Compound; Symmetry; Case; Theory; Remark; WF [eV]
ZrPtSb2Br2; Pm, monoclinic; free-standing 2D crystal, layer count 1; rVV10; doubtful: the cells may differ in a second way, such as a distortion that only some of them made, so their differences needn't come from the stated change; 4.91